DFT results

- dehydrated amorphous SiO2 with strained, exposed Si sites and 1.4 free OH/nm², Al atom (bonded to O and 2 C, and to O of the surface) of intact adsorbed AlMe2(OiPr), coverage 0.69 per nm²: r²SCAN+rVV10 (remark: one small patch, and a learned potential made the glass; the surface is metastable, as it has a lower form; at best metastable, as a reacted form is lower) r(Al-O) 1.88 Å, shortest Al–C bond length 1.94 Å, largest bond length d(Al–C) 1.95 Å, Al(adsorbate)-O(surface) bond distance 1.93 Å, height above the topmost non-hydrogen atom of the adsorbate-free surface 0.3 Å
- bare alpha-Al2O3 (0001), surface Al atom (bonded to 3 O, and to F of the adsorbate; 0.2 Å above the adsorbate-free surface's top heavy atom; one of 2 alike) beside intact adsorbed hexafluoroacetylacetone (enol), coverage 0.73 per nm²: r²SCAN+rVV10 (remark: at best metastable, as a reacted form is lower; a bond of the surface opens) r(Al-O) 1.70 Å, Al–F bond length to the adsorbate 1.98 Å